Computed values

Calculations on orthorhombic Cr2CoNi intermetallic (Pmmm) with r2SCAN yield an ε2^inter(3 eV) of 25 and an ε2^inter(5 eV) of 6.8.
Calculations on MgTi5In2 (Amm2) with r2SCAN yield a free-carrier plasma frequency of 1.93 eV, a √⟨v_F²⟩ of 2.54 ×10⁵ m/s, a resistivity–mean free path product (ρλ) of 36.8 ×10⁻¹⁶ Ω m², a minimum plasma frequency of 1.55 eV, a largest principal plasma frequency of 2.34 eV and a ρ0λ along the best axis of 25.3 ×10⁻¹⁶ Ω m².
With r²SCAN+U+rVV10, we obtain for Rb3NaFe2Cl8 (C2/m) a computed smallest direct band-gap energy Eg,dir of 2.98 eV.
Calculations on monoclinic Ge1 La6 S5 (C2/m) with r²SCAN+rVV10 yield a worst-axis ρ0λ of 18.6 ×10⁻¹⁶ Ω m².
With r²SCAN+rVV10, we obtain for monoclinic I2 Nb1 Se1 Te1 (C2/m) an in-plane conduction-band effective mass of 0.82 m0, an electron effective mass for density of states calculations of 1.0 m0, an effective density of states in the conduction band at 300 K of 2.5e+19 cm⁻³, an energy separation between the two lowest conduction bands of 0.81 eV, a hole effective mass mp* of 1.7 m0 and an intralayer hole effective mass of 1.9 m0.
Calculations on monoclinic C14H18 (P21/c) with r²SCAN+rVV10 yield a first-neighbor distance r(C–H) of 1.08 Å and a C–C nearest-neighbor distance of 1.35 Å.
Calculations on hexagonal PtGe (platinum germanide) (P63/mmc) with r2SCAN yield an average Bader volume of Pt of 19.9 Å3 and an average Bader volume of Ge of 14.4 Å3.
With r²SCAN+rVV10, we obtain for orthorhombic Br2 Cl2 Cu1 K2 (Fmmm) an E_form of -1.48 eV atom⁻¹.
Calculations on tetragonal BiTh2N2 (bismuth thorium nitride) (I4/mmm) with r2SCAN yield a free-carrier plasma frequency of 4.01 eV, a √⟨v_F²⟩ of 9.57 ×10⁵ m/s, a resistivity–mean free path product (ρλ) of 29.3 ×10⁻¹⁶ Ω m², a minimum plasma frequency of 0.31 eV, a largest principal plasma frequency of 4.91 eV and a ρ0λ along the best axis of 19.6 ×10⁻¹⁶ Ω m².
Calculations on Sr2GaTiO6 (Fm-3m) with r2SCAN yield a max. NQR freq. (O) of 0.314 MHz.
With r²SCAN+rVV10, we obtain for orthorhombic Cs2AgVSe4 (cesium silver vanadium selenide) (Fddd) a mean atoms-in-molecules (AIM) charge on Cs of 0.80 e, a mean atoms-in-molecules (AIM) charge on Ag of 0.25 e, a mean atoms-in-molecules (AIM) charge on V of 1.43 e and a mean atoms-in-molecules (AIM) charge on Se of -0.82 e.
With r2SCAN, we obtain for orthorhombic HfFeGe2 (hafnium iron germanide) (Pbam) a Ge 4p electron count per atom (filled states) of 2.9 and a barycentre of the filled part of the Ge 4p band referenced to the Fermi energy of -3.87 eV.
Calculations on monoclinic AlNbO4 (C2/m) with r2SCAN yield an Al 3p electron count per atom (filled states) of 0.6, an occupied Al 3p band center relative to the valence band maximum of -3.56 eV, a Nb 4d electron count per atom (filled states) of 2.5, an occupied Nb 4d band center relative to the valence band maximum of -3.43 eV, an O 2p electron count per atom (filled states) of 4.9 and an occupied O 2p band center relative to the valence band maximum of -2.22 eV.
Calculations on orthorhombic Nb3AuN (niobium gold nitride) (Cmcm) with r2SCAN yield an ε2^inter(3 eV) of 19 and an ε2^inter(5 eV) of 9.1.
With r²SCAN+rVV10, we obtain for rhombohedral Br3 Cs8 I5 (R-3m) a mean atoms-in-molecules (AIM) charge on Cs of 0.82 e, a mean atoms-in-molecules (AIM) charge on I of -0.81 e and a mean atoms-in-molecules (AIM) charge on Br of -0.84 e.
With r2SCAN, we obtain for monoclinic Cs2 F1 H1 O1 (P21/m) a r2SCAN band gap before spin-orbit correction of 4.48 eV.